First-principles data

formula	space group	case	method	remark	result
Zn2SeTe	R3m	-	AM05	without LO-TO splitting	highest Γ-point phonon frequency 218 cm-1
RuCo2NiSi8	C2/m	(100)-plane biaxial strain: -2%	DFT (r2SCAN)	-	average volume per atom 12.9 Å³ per atom
CsPbClI2	Pmmm	-	revTPSS	-	average volume per atom 44.4 Å³ per atom
Cu2InAlO4	C2/m	-	hybrid DFT (HSE06)	-	calculated VBM–CBM gap 2.46 eV